Compound & Case & Functional & Remark & Result \\
\hline
(0001) surface of β-Si$_{3}$N$_{4}$ covered with NH$_{2}$ (6.0 nm⁻²) and NH (6.0 nm⁻²) & reaction N-H* + SiH3(NEt2) → N-SiH3* + HNEt2 (first ligand exchange), simulation box cross-sectional area: 1.50 nm2 & HSE06-D3(BJ)//r2SCAN+rVV10 with a CCSD(T) cluster correction & not checked against measurements & ΔE$_{ads}$ of the pre-reaction complex (negative when bound) -0.56 eV; E$_{rxn}$ (non-interacting reactants to non-interacting products) -0.47 eV; energy change on going from infinitely separated reactants to surface-bound products, before any desorb -0.76 eV; E$_{des}$ of the gas-phase product 0.29 eV \\
slab of Si(110) whose top-layer atoms are each capped with one F & etch step (*Si)(*SiF)2SiF + NH3(g) → (*Si)(*SiF)2Si(NH2) + HF(g) (NH3 replacing F), simulation box with 1.25 nm² in-plane area & rev-vdW-DF2//r2SCAN+rVV10 & not checked against measurements & ΔE$_{ads}$ prior to reaction (< 0 when bound) -0.70 eV; E$_{rxn}$ (non-interacting products minus non-interacting reactants) 0.43 eV; final-state energy relative to the separated reactants (products still adsorbed) 0.11 eV; desorption energy E$_{des}$ of the volatile product 0.32 eV \\
α-cristobalite SiO2(101) with 4.9 single silanols per nm² & reaction O-GaCl2* + H2O → O-GaCl(OH)* + HCl (co-reactant's ligand exchange; following O-H* + GaCl3 → O-GaCl2* + HCl; the grafted Ga is bonded to one O and one OH of the surface), 1.63 nm² cell & HSE06-D3(BJ)//r2SCAN+rVV10 & not checked against measurements & ΔE$_{ads}$ of the pre-reaction complex (negative when bound) -0.92 eV; E$_{rxn}$ (non-interacting reactants to non-interacting products) 0.52 eV; energy change on going from infinitely separated reactants to surface-bound products, before any desorb 0.31 eV; E$_{des}$ of the gas-phase product 0.21 eV \\
Ge(100)-(2×1), with one Br on each dimer atom & etch step (*Ge)2(*GeBr)GeBr + HCl(g) → (*Ge)2GeBrCl + *GeHBr (HCl breaking the Ge-Ge dimer bond), 1.28 nm² cell & rev-vdW-DF2//r2SCAN+rVV10 & not checked against measurements & ΔE$_{ads}$ prior to reaction (< 0 when bound) -0.19 eV; ΔE$_{rxn}$ from isolated reactants to product 0.53 eV \\
clean InAs(110) & reaction Si2H6(g) → SiH3* + SiH3* (dissociative adsorption; SiH3 goes to the In atom and SiH3 to the As atom) at two bonded surface atoms (bare In and bare As), 1.57 nm² cell & rev-vdW-DF2//r2SCAN+rVV10 & not checked against measurements & adsorption energy of the reactant before it reacts (negative values mean binding) -0.48 eV; energy of reaction, from isolated reactants to product -0.78 eV \\
2×2 Al adatom structure of clean AlN(000-1) & reaction Al(CH3)3(g) → Al(CH3)2* + CH3* (dissociative adsorption; Al(CH3)2 goes to the N rest atom and CH3 to the Al adatom) at an adatom and the nearest rest atom (bare Al and bare N), slab model with a 1.00 nm² lateral cell & r2SCAN+rVV10 & not checked against measurements & adsorption energy of the reactant before it reacts (negative values mean binding) -3.57 eV \\
amorphous HfO$_{2}$ with 6.7 OH groups per square nanometer & reaction O-H* + Ta(NtBu)(NEt2)3 → O-Ta(NtBu)(NEt2)2* + HNEt2 (first ligand exchange), slab model with a 1.19 nm² lateral cell & HSE06-D3(BJ)//r2SCAN+rVV10 & not checked against measurements; one patch of a glass that a learned potential made & adsorption energy of the reactant before it reacts (negative values mean binding) -1.89 eV; reaction energy at the most stable site found, from separated reactants to separated products -2.27 eV \\
TiN(111) surface with every next-layer N site occupied by NH & reaction N-H* + BCl3 → N-BCl2* + HCl (first ligand exchange), slab model with a 0.93 nm² lateral cell & RPBE//r2SCAN+rVV10 & not checked against measurements; that state lies past the path's highest saddle & adsorption energy of the reactant before it reacts (negative values mean binding) 0.16 eV \\